Computed values

crystal	symmetry	system	method	remark	work function [eV]	expt.
LaAu₆ (010) surface	C2/c	7.8 Å thick film	r²SCAN+SOC	-	4.10	-
Ag₄Cu (110) surface	Pmmm	9.1 Å thick film	PBEsol	-	4.59	-
Au₈AgZn₆ (0001) surface	R3̄	10.6 Å thick film	LDA	-	4.68	-
SrMgAgSn₂ (100) surface	I4̄m2	6.9 Å thick film	PBEsol	-	3.72	-
TaW₂Mo₂ (101̄1) surface	R3̄m	11.2 Å thick film	PBEsol	-	3.91	-
ordered Ta₀.₆Nb₀.₄C (010) surface	Immm	8.9 Å thick film	r2SCAN	-	3.45	-
ordered Fe₂Ga₀.₅Al₂.₅ (110) surface	P4/mmm	4.1 Å thick film	HSE06	doubtful	4.32	-
ordered Zr₀.₅Ti₀.₅O₂	-	(110) surface slab, ~7 Å slab cut parallel to {100} of the tetragonal parent structure, with Se occupying the outermost O sites	MS-B86bl	-	5.17	-
ordered Mg₀.₆Zn₀.₄ (100) surface	Immm	4.4 Å thick film	HSE06	-	3.61	-
Y₂NBi (100) surface	P4/nmm	11.3 Å thick film	mBEEF	doubtful	3.37	-
Ni₃Cu₅In₄ (101̄0) surface	P3̄m1	3.7 Å thick film	HSE06	-	4.06	-
RhAg₈ (001) surface	I4/mmm	8.1 Å thick film	vdW-DF-C09	-	4.45	-
Ir₂Ni₈Zn (001) surface	C2/m	10.9 Å thick film	BEEF-vdW	-	4.96	-
SrPd₄Si₄	-	(100) surface slab, thickness ≈ 8 Å, indices referred to the ordered cell	HSE06	-	4.21	-
Nb₅W₄Al (101) surface	P4/mmm	12.7 Å thick film	BEEF-vdW	-	4.09	-
ZrCuGa	Pnma	(100) surface, 6.5 Å film	HSE06	-	4.54	-
NaOsOCl4	C2/m	sheet, 2 layers	r²SCAN+D3(BJ)	doubtful	7.10	-
BaAu₂Al₃ (110) surface	C2/m	8.4 Å thick film	r2SCAN	-	3.28	-
CaMgLa₂ (110) surface	P4mm	13.0 Å thick film	r2SCAN	-	2.85	-
Hf₂PtSi₂ (100) surface	P4/mbm	12.6 Å thick film	r²SCAN+SOC	-	3.63	-
HfTiMnRh (110) surface	P4mm	8.7 Å thick film	PBEsol	-	4.34	-
Pt₂B	-	(010) surface slab, approximately 8 Å thick, with Pd on the outermost Pt sites	r2SCAN	-	4.42	-
IrCo (010) surface	Pnma	8.4 Å thick film	HSE06	-	4.98	-
MgTaGe	P4/nmm	(001) surface, 14.0 Å film	vdW-DF3-opt2	-	4.13	-
Co₂Ag (101̄0) surface	P3̄m1	4.5 Å thick film	r2SCAN	-	4.63	-
Sc₄InGeC₂ (112̄0) surface	P6̄m2	8.2 Å thick film	r2SCAN	-	2.86	-
Sc₂ZrN₃ (101̄0) surface	P3̄m1	11.0 Å thick film	r²SCAN+SOC	-	3.95	-
body-centered cubic strontium (111) surface	-	10.8 Å thick film	WC	-	0.98	Sr (Fm-3m): work function = 2.7 eV (photoelectric)
ZrNiAuAl	-	(10-10) film, about 11 Å thick	OFR2	-	3.78	-
Ta₂WCu (110) surface	P4/mmm	6.9 Å thick film	HSE06	-	4.83	-
Ti₃C (100) surface	Immm	9.1 Å thick film	r2SCAN	-	3.13	-
TaMoS2Te2	Pm	sheet, 3 layers	HSE06	doubtful	5.00	-